Simulation summary

- trigonal intermetallic CoCu2 [P-3m1], (0001) plane strained biaxially by +3%, remaining dimensions unchanged: DFT-PBEsol orbital magnetic moment of the most magnetic element 0.080 Bohr magnetons, strain energy per atom 24.98 meV/atom, mean biaxial stress (tension positive) 11.40 GPa
- quaternary Heusler CrFeCoGe [F-43m], biaxially strained by +0.8% in the (001) plane: DFT-PBEsol orbital magnetic moment of the most magnetic element -0.007 Bohr magnetons, strain energy per atom 0.580 meV/atom, mean biaxial stress (tension positive) 0.970 GPa
- trigonal intermetallic Ru2Mn [P-3m1], lattice fixed to that of Fe2Mn: DFT (LDA) orbital magnetic moment of the most magnetic element 0.006 Bohr magnetons
- tetragonal intermetallic Ru2CoPt4Cu [P4/mmm], biaxially strained by -1.5% in the (001) plane: DFT-r2SCAN (remark: doubtful) orbital magnetic moment of the most magnetic element 0.077 Bohr magnetons, strain energy per atom 5.588 meV/atom, mean biaxial stress (tension positive) -4.380 GPa
- MnS2 [P63mc]: rev-vdW-DF2 orbital magnetic moment of the most magnetic element 0.000 Bohr magnetons, polycrystalline Poisson's ratio ν (Hill average) 0.271
- bcc Fe [Im-3m], biaxially strained by +2% in the (110) plane: DFT-PBEsol orbital magnetic moment of the most magnetic element 0.047 Bohr magnetons, mean biaxial stress (tension positive) 6.778 GPa
- tetragonal intermetallic CoNi [P4/nmm]: DFT (LDA) orbital magnetic moment of the most magnetic element 0.071 Bohr magnetons
- tetragonal intermetallic Fe2CoNi [I4/mmm]: DFT-PBEsol orbital magnetic moment of the most magnetic element 0.051 Bohr magnetons
- tetragonal intermetallic TiNiCo2 [P4/mmm]: SOGGA11 orbital magnetic moment of the most magnetic element 0.039 Bohr magnetons
- orthorhombic intermetallic FeNi [Pmma], lattice fixed to that of FePd: DFT-PBEsol orbital magnetic moment of the most magnetic element 0.077 Bohr magnetons
- L12 FePt3: DFT-PBEsol (remark: not the ground state; doubtful) orbital magnetic moment of the most magnetic element 0.078 Bohr magnetons
- tetragonal intermetallic YCrRh6 [P4/mmm], lattice fixed to that of YCrPt6: DFT-r2SCAN (remark: doubtful) orbital magnetic moment of the most magnetic element 0.003 Bohr magnetons
- cubic manganese rhodium cobalt germanide MnRhCoGe [F-43m], +2% [111] uniaxial strain: DFT-PBEsol orbital magnetic moment of the most magnetic element 0.023 Bohr magnetons, strain energy per atom 3.935 meV/atom, uniaxial stress σ (positive in tension) 5.010 GPa
- cubic intermetallic Fe3Al [Fm-3m], +1.5% [110] uniaxial strain: DFT-PBEsol orbital magnetic moment of the most magnetic element 0.055 Bohr magnetons, strain energy per atom 1.387 meV/atom, uniaxial stress σ (positive in tension) 3.036 GPa
- cubic manganese ruthenium antimonide MnRu2Sb [Fm-3m]: DFT-PBEsol orbital magnetic moment of the most magnetic element 0.035 Bohr magnetons
- tetragonal intermetallic Mn3FePt4 [P4/mmm]: rVV10 (remark: not the ground state) orbital magnetic moment of the most magnetic element 0.038 Bohr magnetons, polycrystalline Poisson's ratio ν (Hill average) 0.312, longitudinal wave speed cL in a polycrystal 4.374 km/s, shear sound speed (polycrystalline) 2.288 km/s, elastic Debye temperature θD 308.4 K